According to r2SCAN+D3(BJ)-ATM+SOC, the orthorhombic Cs<sub>2</sub>SbTl (100) surface (Imm2, orthorhombic) (13.8 Å thin film) has an electron affinity of 1.56 eV.
According to r²SCAN, the (010) surface of CuSbS (Pnma) (5.9 Å film) has an electron affinity of 4.41 eV.
At the GGA-PBEsol level, the orthorhombic CsHgSe<sub>3</sub>Y (110) surface (Cmcm, orthorhombic) (8.1 Å thin film) shows an electron affinity of 3.07 eV.
At the HSEsol level, a sheet of GeSnTe<sub>2</sub> (remark: doubtful) shows an electron affinity of 3.20 eV.
According to r²SCAN, the monoclinic Cd<sub>2</sub>Mg<sub>2</sub>STe<sub>3</sub> (010) surface (Cm, monoclinic) (11.1 Å thin film) has an electron affinity of 3.54 eV.
At the r²SCAN level, Zn<sub>As</sub> (site 2 of 2) in a sheet of As<sub>2</sub>S<sub>2</sub>Se (substituted fraction x = 1/8) shows an electron affinity of 5.61 eV.
At the HSE level, the (100) surface of Sr2ZnPAs (P21/m) (14.1 Å film) shows an electron affinity of 2.29 eV.
According to HSE, the rhombohedral CaIrO<sub>3</sub> (0001) surface (R-3, rhombohedral) (9.7 Å thin film) has an electron affinity of 5.07 eV.
At the TASK level, the triclinic Mg<sub>2</sub>O<sub>7</sub>Ta<sub>2</sub> (010) surface (P-1, triclinic) (5.1 Å thin film) shows an electron affinity of 1.71 eV.
According to r²SCAN, the tetragonal AgSe<sub>2</sub>Y (100) surface (P-42<sub>1</sub>m, tetragonal) (13.2 Å thin film) has an electron affinity of 4.37 eV.
At the HSE level, a neutral S vacancy in a sheet of AlSCl (36-atom cell) (remark: doubtful) shows an electron affinity of 4.93 eV.
According to HSE, the rhombohedral Al<sub>4</sub>As<sub>4</sub>CdSe (11-20) surface (R3m, rhombohedral) (8.1 Å thin film) has an electron affinity of 3.86 eV.
According to r²SCAN, a sheet of Hf3Ti2S4Se6 (Cm) (1 layer) has an electron affinity of 5.43 eV.
At the HSE level, the (010) surface of Mg3WO6 (P21/c) (10.6 Å film) shows an electron affinity of 2.43 eV.
At the LDA level, the rhombohedral Al<sub>3</sub>In<sub>2</sub>P<sub>4</sub>Sb (11-20) surface (R3m, rhombohedral) (6.1 Å thin film) shows an electron affinity of 4.89 eV.
According to LDA, a sheet of rhombohedral S<sub>2</sub>Sn (R-3m, rhombohedral) (1L) has an electron affinity of 5.47 eV. When S2Sn (P-3m1) is measured, the electron affinity is 4.16 eV (single crystal, 300 K, slight surface contamination, possible band bending, XPS and IPES).